DFT results

β-Si3N4 (0001) facet functionalized with NH2 at 6.0/nm² and NH at 6.0/nm², Si atom (in SiH2; bonded to 2 H, and to 2 N of the surface) of the adsorbed product of the step N-H* + N-SiH3* → (N)2SiH2* + H2 (earlier: SiH3(NiPr2) binds at N-H and loses NiPr2 as HNiPr2), surface coverage 0.67 nm⁻² by r2SCAN+rVV10 (remark: the product may have lower forms) => d_min(Si–H) 1.47 Å, maximum Si–H bond length 1.49 Å, closest Si–N contact distance to the surface 1.74 Å, length of the longest bond from silicon to surface nitrogen 1.76 Å, z − z(top heavy atom of the adsorbate-free surface) 0.0 Å
Eu-doped polar orthorhombic HfO2 (Pca2₁) with Eu on 6.25% of cation sites and charge-compensating vacancies on 1.56% of O sites, relaxed lattice parameters and positions (zero stress), one Hf30Eu2O63 SQS, no configurational averaging by hybrid DFT (HSE06) (remark: not checked against measurements) => mean high-frequency relative permittivity 4.38
gas-phase reaction Al(nPr)Cl2 → AlHCl2 + propene by PBE0-D3(BJ) (remark: the same calculation in ωB97M-V missed its lab check; the saddle lies below the separated products) => single-step barrier height in enthalpy at 298 K 129.1 kJ/mol, molar entropy of activation for one step at 298 K and 1 bar -18 J/(mol K)
alpha-As2Te3, Sn replacing As, 4i lattice site, nearest-neighbour shell of 6 Te atoms, mean separation 2.87 Å by r2SCAN+rVV10 with HSE06 band edges (remark: this method missed its lab check) => most positive thermodynamically stable charge state 1 e, q_min (lowest stable charge state) -1 e
C at the coincidence interface of Rh(111) with bcc Ta(110), one solute atom per 0.75 nm², matched at 6:5 surface cells, rotated by 19.5°, Ta strained by -0.4% and -2.4% by RPBE (remark: the same calculation in r2SCAN missed its lab check; an idealized interface, with no sites tried inside the Ta; the conductor would break within itself first) => ΔW_sep per solute atom (Rice-Wang), solute on the Ta fracture surface, negative for embrittlement -1.10 eV
[Pb(H2O)6]²⁺ + C2H7NO = [Pb(C2H7NO)(H2O)4]²⁺ + 2 H2O (aqueous), ligand, in any protonation state: ethanolamine by r2SCAN-D4/SMD//B3LYP-D4 with no outer waters (remark: the same calculation in ωB97M-V/SMD missed its lab check; the method's mean absolute error on like measurements is 8.8 log units) => binding constant expressed as log10 K at 25 °C 5.5
amorphous Al2O3 with 7.2 OH per nm², MoO2Br2 adsorbed on a full inhibitor layer of bis(dimethylamino)dimethylsilane (bound by SiMe2(NMe2)2 + H* → SiC4H12N* + C2H7N; 1.8 per nm²), less one molecule per cell,, 1.11 nm² cell by transition-state theory on r2SCAN+rVV10 (remark: not checked against measurements; one patch of a glass that a learned potential made; the slab has a lower form; with estimated vibrations) => Arrhenius activation energy of molecular desorption at 400 °C 1.52 eV, base-10 logarithm of the Arrhenius A factor for non-dissociative desorption in s⁻¹ at 400 °C 18.4, log10(k_des/s⁻¹) for molecular desorption at 250 °C 3.8, log10(k_des/s⁻¹) for molecular desorption at 400 °C 7.1, log10(k_des/s⁻¹) for molecular desorption at 550 °C 9.1
diamond cubic Si [No. 227], substitutional Au dopant, spin state with total moment 1 μB for defect charge 0 and 0 μB for defect charge -1 by DD-r2SCAN (remark: the spin is unsure) => acceptor ionization energy (1-/0) 0.62 eV, trap depth E_c − E_t (1-/0) 0.53 eV [experimental value: Si (Fd-3m): defect level above the valence band 0.61 eV (for Au, acceptor, substitutional), defect level below the conduction band 0.54 eV (for Au, acceptor, Au0/Au-)]
the Σ3 (110) twist grain boundary in rock-salt TaC by RPBE (remark: not checked against measurements) => γ_GB 2.543 J m-2
gas-phase reaction NbCl5(SMe2) → NbCl5 + Me2S by CCSD(T)//PBE0-D3(BJ) (remark: not checked against measurements) => enthalpy of bond dissociation at 298 K 86.4 kJ/mol
Y-doped tetragonal (P42/nmc) HfO2 with Y on 6.25% of cation sites and compensating vacancies on 1.56% of O sites, epitaxially strained to the (001) plane of the polar phase at -1% biaxial strain, in its own lowest-energy orientation, single Hf30Y2O63 SQS by DFT (PBEsol) (remark: not checked against measurements) => shortest pseudocubic lattice parameter 4.983 Å, middle pseudocubic lattice parameter 5.085 Å, longest edge of the pseudocubic cell 5.189 Å
amorphous HfO2 film surface with an areal OH density of 6.7/nm², iodoethane adsorbed, 1.19 nm² slab cell, gas phase at 10 Pa by transition-state theory on rev-vdW-DF2//r2SCAN+rVV10 (remark: not checked against measurements; one patch of a glass that a learned potential made) => log₁₀ of the equilibrium fractional surface coverage of the undissociated molecule at 250 °C, reactions excluded -6.2
N2 on S's site in free-standing monolayer 2H-WS2 by r2SCAN+rVV10 (remark: the same atoms are lower as another defect; a lower bound, as the guest's own compounds aren't counted; not checked against measurements) => neutral defect formation energy (W-rich, N from N2 gas) 2.06 eV, neutral defect formation energy (S-rich, N from N2 gas) 3.34 eV
gas-phase dissociative electron attachment e⁻ + InMePh → InPh + CH3⁻ by PBE0-D3(BJ)//ωB97X-D3(BJ) (remark: not checked against measurements) => 0 K thermochemical threshold energy 1.15 eV
CrB-type YGe, after r2SCAN structural relaxation, unit cell with c < a < b by r2SCAN + SOC => a-axis ρ₀λ figure of merit in the constant-mean-free-path approximation 70.9 ×10⁻¹⁶ Ω m², resistivity–mean free path product for transport along b, constant-λ approximation 34.3 ×10⁻¹⁶ Ω m², (ρ₀λ)_c, constant mean free path 8.37 ×10⁻¹⁶ Ω m², ρλ product (constant mean free path, from the direction-averaged conductivity) 18.4 ×10⁻¹⁶ Ω m²
third intermediate in the aqueous cleavage of the Si-O bond of Si(NH2)3-OSiH3 (a cluster model of silicon oxynitride) by water, 3 further explicit waters, in pure water, associative path; at this point: adduct by ωB97M-V/SMD//B3LYP-D4 => bond order (Wiberg) of the Si–O linkage to the departing fragment 0.64, q_IAO(central Si) 1.78 e, leaving-oxygen IAO charge -1.03 e
gas-phase cleavage of SnCl2(OH2)⁺ into SnCl2 and H2O with charge retention on H2O by ωB97M-V//ωB97X-D3(BJ) (remark: not checked against measurements) => energy change on dissociation at 0 K 4.01 eV
the reaction BO* → B* + O* on Co/Si-terminated CoSi(100) by optB88-vdW//rev-vdW-DF2 (remark: the same calculation in rev-vdW-DF2 missed its lab check) => reaction barrier measured from the adsorbed reactant 1.70 eV
lithium- and scandium-codoped wurtzite ZnO, with 25% and 25% of cation sites occupied, respectively, relaxed lattice parameters and positions (zero stress), one Zn24Li12Sc12O48 SQS, no configurational averaging by r2SCAN+rVV10 (remark: this method missed its lab check) => ε_∞ perpendicular to c 3.78, ion-clamped dielectric constant parallel to c 3.88
Al-doped Σ9 (114)[1-10] symmetric tilt grain boundary of fcc Rh, 1 solute atom per 1.23 nm² by DFT (PBEsol) (remark: the same calculation in r2SCAN missed its lab check) => segregation energy at the most stable site, relative to a substitutional site in bulk Rh (negative = favorable segregation) -0.19 eV
dissociation of gaseous RuO2F2⁺ into RuO2F and F⁺ by ωB97M-V//ωB97X-D3(BJ) (remark: not checked against measurements) => energy change on dissociation at 0 K 9.35 eV
HfZrO4 [P-1], Ti on Zr's site, an ordered alloy by DD-RSH-CAM (remark: this charge state isn't settled) => nearest-neighbour Ti–O distance, charge state +2 1.90 Å, distance of the Ti atom from the lattice site, charge +2 0.27 Å, nearest-neighbour Ti–O distance, charge state 0 1.86 Å, distance of the Ti atom from the lattice site, charge 0 0.11 Å, nearest-neighbour Ti–O distance, charge state -1 2.02 Å, distance of the Ti atom from the lattice site, charge -1 0.06 Å
gas-phase dissociative electron attachment e⁻ + Ir(EtCp) → Ir + EtCp⁻ by PBE0-D3(BJ)//ωB97X-D3(BJ) (remark: not checked against measurements; includes a large, rough spin-orbit shift) => 0 K thermochemical threshold energy 1.31 eV
second intermediate in the aqueous cleavage of the Si-N bond of SiF2-NH in the ring SiF2NH(SiH2NH)2 (a cluster model of silicon nitride) by acid hydrolysis with H3O⁺, 3 further explicit waters, etchant at 1 mol/L, associative path; at this point: adduct by B3LYP-D4/C-PCM => length of the Si–N bond to the leaving group 1.743 Å, new Si–O bond length 1.687 Å, angle subtended at the central atom by the added group and the leaving group 124 °
Si–O bond cleavage in Si(OH)2F-OSiH3 (a cluster model of SiO2) by OH⁻ in aqueous solution, with 3 extra explicit water molecules and 1 M etchant, via an associative route by ωB97M-V/SMD//B3LYP-D4 (remark: this method missed its lab check) => free energy of the pre-reaction complex with respect to the isolated reactants at 25 °C -27.0 kJ/mol, relative Gibbs free energy of TS1 (Si-O bond forming and 2 H transfers, 25 °C, separated reactants set to zero) 26.9 kJ/mol, Gibbs free energy of the intermediate (adduct) relative to the separated reactants at 25 °C -29.3 kJ/mol, free energy of the second transition state (Si–O bond breaking) relative to the isolated reactants at 25 °C 4.4 kJ/mol, ΔG(separated reactants → product complex) at 25 °C -22.6 kJ/mol
amorphous multicomponent oxide with In, Ga and Zn cations in a mole ratio of 5:1:3, In atom (with a share of the trapped electrons; neighbours O at 2.06, 2.17, 2.30 and 2.39 Å; nearest metal In at 2.92 Å; 1.68 Å from the defect) at an O vacancy (charge 0; the missing O was bonded to 3 In and 1 Zn; nearest metals In at 1.7 Å, In at 1.8 Å, In at 2.7 Å, Zn at 2.7 Å and In at 3.6 Å) by HSE06 ΔSCF on r2SCAN geometries (remark: not checked against measurements; a learned potential made the glass) => In 3d XPS binding energy shift vs. the mean over In atoms in the defect-free film 0.01 eV
rutile-based superlattice of TiO2 and GeO2 layered parallel to the (001) plane, 1 and 1 cation planes in turn, stress-free, space group Cmmm, the ideal rutile cell's axes a ≤ b by DFT (PBEsol) (remark: the same calculation in PBEsol on the r2SCAN+rVV10 structure missed its lab check) => ε_∞ along a 5.53, high-frequency dielectric constant along b 5.53, ε^∞_cc 6.78
gaseous Ga(CF3), name: (trifluoromethyl)gallium by PBE0-D3(BJ)//ωB97X-D3(BJ) => vertical ionization energy 9.03 eV
BCl2* on B-precovered Mo(110), 23.2 B nm⁻², 1.12 nm² surface supercell by optB88-vdW//rev-vdW-DF2 (remark: the same calculation in rev-vdW-DF2 missed its lab check on clean surfaces) => formation energy E_f with respect to gaseous HCl, BH3 and H2 -2.85 eV
reaction Cu(hfac)(cod)* → Cu(cod)* + hfac* on Cu(111), cod: 1,5-cyclooctadiene, hfac: hexafluoroacetylacetonate by harmonic transition-state theory on rev-vdW-DF2 (remark: this method missed its lab check on barriers; a lower minimum than the products' lies just after the saddle; no saddle was found on the path) => base-10 logarithm of the per-site reverse rate constant in s⁻¹ at 300 °C and unit coverages 11.2
H-transfer step from adsorbed CH2N to the Co(0001) surface, CH2N* → HCN* + H* by rev-vdW-DF2 (remark: this method missed its lab check) => reaction barrier measured from the adsorbed reactant 0.81 eV
pair of neutral Xe atoms in vacuum, lowest potential curve found, separated-atom asymptote set to zero by scalar-relativistic LDA (remark: the same calculation in r2SCAN missed its lab check on noble gases' repulsion below 80 eV) => two-body interaction energy at 1.4 Å separation 90.30 eV, two-body interaction energy at 1.5 Å separation 66.51 eV, two-body interaction energy at 1.6 Å separation 49.50 eV, two-body interaction energy at 1.8 Å separation 28.35 eV, two-body interaction energy at 2 Å separation 16.15 eV, two-body interaction energy at 2.2 Å separation 9.113 eV